* MeNH2 adsorbed on bare Si(100), with buckled dimers (p(2×2)), not dissociated, surface concentration 0.85E14 cm-2: ωB97M-V//r2SCAN+rVV10 (remark: the same calculation in r2SCAN+rVV10 missed its lab check) adsorption energy E_ads (negative = exothermic) -2.03 eV
* C6H5NH2 on clean W(110), not dissociated, surface concentration 0.88E14 cm-2: vdW-DF2 (remark: the same calculation in r2SCAN+rVV10 missed its lab check) adsorption energy E_ads (negative = exothermic) -1.18 eV
* imidazole adsorbed on TiN(111), with a full layer of O in the places of the next N, not dissociated, surface concentration 1.08E14 cm-2: rev-vdW-DF2 (remark: not checked against measurements; an idealized termination; a bond of the surface opens) adsorption energy E_ads (negative = exothermic) -0.84 eV
* SiH3Cl on Si-terminated CoSi2(111) with 16.1 preadsorbed Si atoms per nm², 1.12 nm² of surface per periodic cell: r2SCAN+rVV10//rev-vdW-DF2 (remark: the same calculation in rev-vdW-DF2 missed its lab check on clean surfaces) E_ads (negative if bound) -0.28 eV, change in adsorption energy relative to the clean surface (positive = weaker binding) 0.02 eV
* Mo(C6H6)2-adsorbed hydroxylated α-Al2O3 (0001) surface, 15.3 bridging OH groups/nm², not dissociated, surface concentration 0.73E14 cm-2: r2SCAN+rVV10 (remark: not checked against measurements) adsorption energy E_ads (negative = exothermic) -0.85 eV
* Zn(N(CH3)2)(C2H5) adsorbed on Mo(110): RPBE//rev-vdW-DF2 (remark: the same calculation in rev-vdW-DF2 missed its lab check) E_ads (negative if bound) -1.37 eV, ΔEf [Zn(s), CH4(g), NH3(g), H2(g) reference] 3.40 eV
* CO adsorbed on GaN(0001), with NH2 on three in four of the top Ga atoms and NH3 on the rest, coverage 0.95 per nm², intact: RPBE-D3//r2SCAN+rVV10 (remark: not checked against measurements; the slab has an unscreened polarization field) adsorption energy E_ads (negative = exothermic) -0.14 eV
* SiMe3Cl adsorbed on bare Ge(100), with buckled dimers (p(2×2)), not dissociated, surface concentration 0.78E14 cm-2: RPA@PBEsol//r2SCAN+rVV10 (remark: not checked against measurements) adsorption energy E_ads (negative = exothermic) -0.45 eV
* HCHO adsorbed on a free monolayer of MoS2, coverage 0.72 per nm², intact: r2SCAN+rVV10 (remark: not checked against measurements) adsorption energy E_ads (negative = exothermic) -0.19 eV
* Ti(OMe)4 adsorbed on β-Si3N4(0001) with 6.0 NH2 and 6.0 NH per nm², not dissociated, surface concentration 0.67E14 cm-2: r2SCAN+rVV10 (remark: not checked against measurements; counts from the monomer, though the vapour can be largely dimers) adsorption energy E_ads (negative = exothermic) -1.00 eV
* adsorbed RuO4 on clean InP(110), not dissociated, surface concentration 0.68E14 cm-2: rev-vdW-DF2//r2SCAN+rVV10 (remark: the same calculation in r2SCAN+rVV10 missed its lab check; partly dissociated, with a bond stretched by over 18%; at best metastable, as a reacted form is lower in r2SCAN+rVV10) adsorption energy E_ads (negative = exothermic) -2.21 eV
* CH2CCH2 on Ir(111): r2SCAN+rVV10//rev-vdW-DF2 (remark: the same calculation in rev-vdW-DF2 missed its lab check) E_ads (negative if bound) -3.03 eV, formation energy with CH4(g) and H2(g) as reference states 2.17 eV
* GaEt3 adsorbed on Ru(0001), with a full layer of H in fcc hollows, not dissociated, surface concentration 0.99E14 cm-2: rev-vdW-DF2 (remark: not checked against measurements) adsorption energy E_ads (negative = exothermic) -0.72 eV
* GaMe3 adsorbed on bare θ-TaN(0001), ending in Ta, coverage 1.12 per nm², intact: vdW-DF2 (remark: the same calculation in r2SCAN+rVV10 missed its lab check; the surface is metastable, as it has a lower form; at best metastable, as a reacted form is lower in r2SCAN+rVV10) adsorption energy E_ads (negative = exothermic) -1.20 eV
* HfF4 adsorbate on non-crystalline SiO2 with an areal density of 4.1 OH groups per nm², not dissociated, surface concentration 0.69E14 cm-2: RPBE-D3//r2SCAN+rVV10 (remark: the same calculation in r2SCAN+rVV10 missed its lab check; one small patch, and a learned potential made the glass; the surface is metastable, as it has a lower form) adsorption energy E_ads (negative = exothermic) -1.01 eV
* HexSH adsorbed on hydroxylated monoclinic HfO2(-111), with 2.3 terminal OH and 2.3 bridging OH per nm², coverage 0.76 per nm², intact: rev-vdW-DF2//r2SCAN+rVV10 (remark: not checked against measurements) adsorption energy E_ads (negative = exothermic) -1.18 eV
* Rh(111) with adsorbed SiH3OC(CH3)(CHC(CH3)(O)): r2SCAN+rVV10//rev-vdW-DF2 (remark: the same calculation in rev-vdW-DF2 missed its lab check; a lower, chelated state may have been missed; some starts fell apart, so it may be short-lived; the slab's lower magnetic state isn't used) E_ads (negative if bound) -2.32 eV, E_f (vs. CH4(g), H2O(g), SiH4(g), H2(g)) 3.51 eV
* HF on 1 ML H-capped 4H-SiC(000-1) (one H atop each top C), not dissociated, surface concentration 1.02E14 cm-2: rev-vdW-DF2//r2SCAN+rVV10 (remark: not checked against measurements) adsorption energy E_ads (negative = exothermic) -0.15 eV
* Si-terminated IrSi(011) with adsorbed cyclo[CH(SiH3)CHCHCHCH] (axes b < a < c): r2SCAN+rVV10//rev-vdW-DF2 (remark: the same calculation in rev-vdW-DF2 missed its lab check; some starts fell apart, so it may be short-lived) E_ads (negative if bound) -2.06 eV, formation energy relative to SiH4(g), CH4(g) and H2(g) 4.70 eV
* Si(nPr)(OMe)3 adsorbed on bare Cu2O(111), not dissociated, surface concentration 0.81E14 cm-2: HSE06-D3//r2SCAN+rVV10 (remark: not checked against measurements) adsorption energy E_ads (negative = exothermic) -2.36 eV
* SiH2(NMe2)2 adsorbed on bare anatase TiO2(101), not dissociated, surface concentration 0.86E14 cm-2: HSE06-D3//r2SCAN+rVV10 (remark: not checked against measurements; partly dissociated, with a bond stretched by over 18%) adsorption energy E_ads (negative = exothermic) -1.74 eV
* B2H6 adsorbed on fluorinated β-Ga2O3(010), with 2.9 terminal F and 8.7 bridging F per nm², coverage 0.73 per nm², intact: RPBE-D3//r2SCAN+rVV10 (remark: not checked against measurements; the surface is metastable, as it has a lower form) adsorption energy E_ads (negative = exothermic) -0.44 eV
* NMe3 adsorbed on hydroxylated monoclinic ZrO2(-111), with 4.5 bridging OH per nm², not dissociated, surface concentration 0.75E14 cm-2: HSE06-D3//r2SCAN+rVV10 (remark: not checked against measurements) adsorption energy E_ads (negative = exothermic) -1.20 eV
* NO on Ni(111): rev-vdW-DF2 (remark: this method missed its lab check) E_ads (negative if bound) -2.66 eV, formation energy relative to NH3(g), H2O(g) and H2(g) 1.56 eV
* SiI3OCH3 adsorbed on the Si-terminated NbSi2(10-12) surface: r2SCAN+rVV10//rev-vdW-DF2 (remark: the same calculation in rev-vdW-DF2 missed its lab check) E_ads (negative if bound) -0.81 eV, formation energy referenced to gas-phase CH4, H2O, SiH4, HI and H2 -2.60 eV
* 2,2,6,6-tetramethyl-3,5-heptanedione (enol) adsorbed on bare Cu(111), coverage 0.67 per nm², intact: rev-vdW-DF2 (remark: the same calculation in r2SCAN+rVV10 missed its lab check) adsorption energy E_ads (negative = exothermic) -0.74 eV